## C out-diffusion at Si-terminated NiSi$_2$(111), 2.0 C atoms/nm², from its most stable site 2.58 to 5.16 Å deep to that up to 2.58 Å deep
rev-vdW-DF2 results
remark: not checked against measurements; a whole plane shifted sideways, so it may depend on the slab's size; not the effective barrier, as the route passes a lower minimum that would trap the atom
transition-state energy relative to the initial state, excluding zero-point energy: 0.45 eV